r²SCAN gives potassium-site strontium (Sr_K) in bütschliite K2CaC2O6 (doped with 12.5% strontium) a lattice constant a of 5.354 Å, a c-axis length of 18.19 Å, an average of the 9 shortest interatomic distances from the doping site of 2.717 Å and a change in average atomic volume of -0.314 %.
PBEsol gives Ga substituting for Pd in Cs2PdCl4 [P4/mmm] (1 in 4) a lattice constant a of 7.284 Å, a c-axis length of 4.838 Å, an average of the 4 shortest interatomic distances from the doping site of 2.178 Å and a change in average atomic volume of 2.001 %.
PBEsol predicts that ordered Si0.5Ge0.5 [Imm2, no. 44] (-1% (001) epitaxial strain, {100} in tetragonal indexing) has a lattice constant a of 3.877 Å, a lattice constant b of 6.706 Å and a c-axis length of 6.868 Å.
PBEsol predicts that cubic perovskite CsMgF3 has a lattice constant a of 4.176 Å, a ρ_calc of 4.883 g/cm³, a mean nearest-neighbor separation of 2.261 Å and an average distance between Mg and its 6 nearest neighbours of 2.088 Å.
PBE gives PbLa2TiO6 [R-3] a lattice constant a of 6.131 Å and a c-axis length of 14.19 Å.
PBE gives oxygen-site nitrogen (N_O) in strontium copper oxide SrCu2O2 [Fddd, no. 70] (site fraction 1/12) a lattice constant a of 7.866 Å, a lattice constant b of 7.862 Å, a c-axis length of 9.874 Å, an average of the 2 shortest interatomic distances from the doping site of 1.811 Å and a change in average atomic volume of 0.372 %.
LDA predicts that the tungsten molybdenum carbide WMo2C3 [P-6m2, no. 187] has a lattice constant a of 2.879 Å and a c-axis length of 8.394 Å.
PBEsol gives tin-site indium (In_Sn) (next to 1 Ge and 3 Sn) in ordered Sn0.4Ge0.6 [Cm, no. 8] (doped with 12.5% indium) a lattice constant a of 22.29 Å, a lattice constant b of 4.171 Å, a c-axis length of 6.077 Å, an average of the 4 shortest interatomic distances from the doping site of 2.740 Å and a change in average atomic volume of -0.525 %.
PBE predicts that nitrogen-site carbon (C_N) (next to 3 Hf) in Hf3Ge3N8 [R3, no. 146] (doped with 6.25% carbon) has a lattice constant a of 10.23 Å, a c-axis length of 6.393 Å, an average of the 3 shortest interatomic distances from the doping site of 2.082 Å and a change in average atomic volume of 1.233 %.
LDA gives intermetallic TiNbAl6 [C2/m, no. 12] a lattice constant a of 9.332 Å, a lattice constant b of 3.787 Å and a c-axis length of 7.579 Å.
PBEsol gives Sb substituting for Zn in ZnAl2O4 [I41/amd] (1 in 4) a lattice constant a of 5.814 Å, a c-axis length of 8.316 Å, an average of the 4 shortest interatomic distances from the doping site of 2.151 Å and a change in average atomic volume of 5.882 %.
PBEsol gives ordered ZnSe0.5Te0.5 [Pm, no. 6] a lattice constant a of 7.144 Å, a lattice constant b of 4.142 Å and a c-axis length of 10.11 Å.
PBE predicts that cadmium-site indium (In_Cd) (next to 1 S and 3 Te) in ordered Cd0.4Zn0.6S0.6Te0.4 [R3m, no. 160] (doped with 16.7% indium) has a lattice constant a of 4.188 Å, a c-axis length of 52.17 Å, an average of the 4 shortest interatomic distances from the doping site of 2.767 Å and a change in average atomic volume of 0.935 %.
PBE predicts that the iridium silicide Ir2Si3 [P-3m1, no. 164] has a lattice constant a of 4.054 Å and a c-axis length of 5.211 Å.
PBEsol gives the lithium niobium nitride LiNbN2 [R-3m, no. 166] a lattice constant a of 3.066 Å, a c-axis length of 15.02 Å, a ρ_calc of 5.209 g/cm³, a mean nearest-neighbor separation of 2.129 Å and an average distance between Li and its 6 nearest neighbours of 2.255 Å.
PBE predicts that MoGeSi [P21/m] has a lattice constant a of 6.239 Å, a lattice constant b of 3.410 Å, a c-axis length of 8.545 Å, a ρ_calc of 7.186 g/cm³, a mean nearest-neighbor separation of 2.552 Å and a cell angle beta (conventional cell) of 90.20 °.